Q: What does r²SCAN give for BaP10 [Cmc21] (T/K = 600)?
A: The lattice thermal conductivity within one 100 nm grain (a) is 2.2 W/(m K), the lattice thermal conductivity within one 100 nm grain (b) is 0.35 W/(m K) and the lattice thermal conductivity within one 100 nm grain (c) is 0.80 W/(m K).